normal Si–Si bond close to the interface between a nitrided SiO2 film and a (001)-oriented Si substrate, 1.2 Å into the Si from interface 1, total charge 0, reaction: Si-Si + H2 → Si-H + H-Si by HISS + transition-state theory with a kT/h prefactor (remark: one path at one site in one model; not checked against measurements) → log10(k_forward [s⁻¹]), ZPE included, at 125 °C -17.1, log10(k_forward [s⁻¹]), ZPE included, at 400 °C -4.6, zero-point-corrected log10 of the reverse reaction rate in s⁻¹ at 125 °C -4.4, zero-point-corrected log10 of the reverse reaction rate in s⁻¹ at 400 °C 2.9
breakup of surface-bound CH2CCHCC into an adsorbed CHCCHCC fragment and one hydrogen adatom on the scandium/silicon-terminated (010) face of ScSi (c the shortest axis, b the longest) by optB88-vdW//rev-vdW-DF2 (remark: the same calculation in rev-vdW-DF2 missed its lab check) → energy barrier for the surface reaction from the adsorbed initial state 1.00 eV
vanadium disilicide in P6_222, freestanding [2-1-10]-oriented nanowire, 0.46 nm in diameter,, 6 atoms per repeat, as V2Si4, 300 K, current along the wire by PBEsol on rescaled r2SCAN geometries (remark: not checked against measurements; its moments gain little, and may vanish with more k-points) → ballistic conductance at -0.2 eV relative to the Fermi level 0.991 G₀, ballistic conductance at -0.1 eV relative to the Fermi level 0.704 G₀, ballistic conductance at +0.1 eV relative to the Fermi level 0.822 G₀, ballistic conductance at +0.2 eV relative to the Fermi level 2.24 G₀
bixbyite indium sesquioxide in Ia-3, Au_In, in its lowest form at each charge by DFT (r2SCAN) (remark: not checked against measurements) → lowest eigenvalue of the elastic dipole tensor in charge state 0 (positive for lattice expansion) -2.4 eV, middle principal value of the elastic dipole tensor P_ij at q = 0 (positive = expands the crystal) 4.0 eV, largest eigenvalue of the defect force-dipole tensor at charge 0 (positive when the defect expands the lattice) 6.7 eV
Ir self-diffusion along the coincidence interface of Ir(111) with Si-terminated 3C-SiC(111), matched at 4:3 surface cells, rotated by 30°, SiC strained by 1.9% and 1.9% by DFT (r2SCAN) (remark: this method missed its lab check; an idealized interface) → Ir vacancy formation energy 1.28 eV, Ir self-interstitial formation energy 3.57 eV
Hf0.25Zr0.75O2 in the polar orthorhombic phase (space group Pca2_1, No. 29) with uncompensated V_O on 3.12% of O sites, stress-free, one quasi-random Zr24Hf8O62 cell, uniform polarization reversal through the tetragonal structure by DFT (r2SCAN) (remark: not checked against measurements) → barrier height for polarization switching 51.3 meV per formula unit, E_reversed − E_initial (dopants fixed in place) 1.1 meV per formula unit, P_s along c (ΔP/2) 53.6 μC/cm²
a-Si3N4 with 4.3 NH2/nm² and 4.3 NH/nm², reaction C4H7O2* + H2 → nPrCOOH + H* at a full inhibitor layer of butanoic acid (bound by nPrCOOH + NH2* → C4H7O2* + NH3; 4.3 per nm²), 1.16 nm² cell, gas at 10 Pa by transition-state theory on r2SCAN+rVV10 (remark: this method missed its lab check on layers' densities and losses; its edge-sharing tetrahedra may be unusually reactive; one patch of a glass that a learned potential made; the loss may only thin the layer; the slab has a lower form) → log10 of the site-normalised net rate (s⁻¹) at 150 °C, parallel reactions not considered -19.7, log10 of the site-normalised net rate (s⁻¹) at 250 °C, parallel reactions not considered -15.5, log10 of the site-normalised net rate (s⁻¹) at 350 °C, parallel reactions not considered -12.7, log10 of the site-normalised net rate (s⁻¹) at 450 °C, parallel reactions not considered -10.6
the gas-phase dissociative electron attachment e⁻ + Si2Br6 → SiBr3SiBr2⁻ + Br, parent molecule: hexabromodisilane by r2SCAN-D4//ωB97X-D3(BJ) (remark: not checked against measurements) → thermochemical threshold at 0 K 0.57 eV
amorphous HfO2 with 6.7 OH per nm², reaction Ru(tmm)(CO)3 → Ru(tmm)(CO)2* + CO (Ru(tmm)(CO)3 = tricarbonyl(trimethylenemethane)ruthenium) at a full inhibitor layer of ethanol (bound by EtOH + OH* → C2H5O* + H2O; 5.9 per nm²), less one molecule per cell,, 1.19 nm² cell, gas at 10 Pa by transition-state theory on r2SCAN+rVV10 (remark: not checked against measurements; one patch of a glass that a learned potential made; with estimated vibrations) → Arrhenius activation energy for reaction from the adsorbed state (250 °C) 2.32 eV, log10 of the prefactor of the reaction from the adsorbed state in s⁻¹ at 250 °C 13.2, log10 of the forward rate constant from the adsorbed state (s⁻¹) at 250 °C -9.2, log10 of the reverse rate constant in s⁻¹ at 250 °C 10.6, −k_B d ln k_des/d(1/T) of the gaseous product at 250 °C 0.44 eV, log10 of the pre-exponential factor for product desorption in s⁻¹ at 250 °C 13.9
the reaction Ti(cyclo[CCHCHCHCH])* → Ti* + cyclo[CCHCHCHCH]* on Al-terminated γ-TiAl(110) by harmonic transition-state theory on rev-vdW-DF2 (remark: this method missed its lab check on barriers) → log₁₀ of the forward rate constant k_f (s⁻¹) at 200 °C -9.7, log₁₀ of the forward rate constant k_f (s⁻¹) at 300 °C -5.7, log₁₀ of the forward rate constant k_f (s⁻¹) at 400 °C -2.9, log10 of the site-normalized backward rate constant in s⁻¹ at unit coverages, 300 °C 9.0
vacant O site in amorphous InGaZnO4 (3 K/ps quench), 168-atom sample no. 7 by DD-PBE0 (remark: a learned potential made the glass; not checked against measurements) → effective long-range hopping barrier with the deepest site as energy zero, charge +2 1.41 eV
Mg- and Ta-codoped o-ZrO2 (Pca2₁), Mg at 3.12% and Ta at 6.25% of the cation sublattice, stress-free, one quasi-random Zr29Ta2MgO64 cell, single domain, axis 1 the long one and 3 along the polarization as counted from fluorite by DFT (r2SCAN) (remark: not checked against measurements) → piezoelectric tensor element e33 -1.53 C/m², piezoelectric tensor element e31 -2.20 C/m², piezoelectric tensor element e32 -1.92 C/m², piezoelectric tensor element e15 -0.34 C/m², piezoelectric tensor element e24 0.73 C/m²
single interstitial Zr atom in a-TaN, relaxed from the largest voids, mean over sites by DFT (r2SCAN) (remark: not checked against measurements; a learned potential made the glass) → solution energy with respect to elemental bulk Zr -1.12 eV
ruthenium metal in P6_3/mmc, under a constant hydrostatic pressure of 8 GPa, in shear on (0001) along [1-100], other stresses relaxed, stress and strain counted from the hydrostatic state by DFT (r2SCAN) → τ_true(γ = 17.5%) 11.0 GPa
Sm-doped tetragonal (P42/nmc) HfO2 with Sm on 18.8% of cation sites and compensating vacancies on 4.69% of O sites, stress-free, one quasi-random Hf26Sm6O61 cell by r2SCAN+rVV10 (remark: the tetragonal cell is distorted, and is tetragonal only on average; nearer to cubic than to tetragonal) → crystal density 9.937 g/cm³
Si(001)-(2×1):Cl, neutral Te atom on Si's site, 2.36 nm² cell by HSE06-D3(BJ)//r2SCAN+rVV10 (remark: r2SCAN+rVV10 missed its lab check; its electronic state is in doubt) → segregation energy to the 2nd atomic layer from the 9th (negative = energetically favored) -0.45 eV, energy of the atom in the third layer between the dimer rows relative to the ninth layer 0.00 eV, segregation energy from the ninth to the fourth atomic layer (between the dimer rows), negative if favourable -0.10 eV, ΔE_seg (L9 → L4, sub-dimer-row site), <0 favourable -0.01 eV, energy of the atom in the sixth layer relative to the ninth layer 0.01 eV, segregation energy from the ninth atomic layer to the top atomic layer, with that site's Cl gone to the gas as ½ Cl2 (negative if favourable) 0.00 eV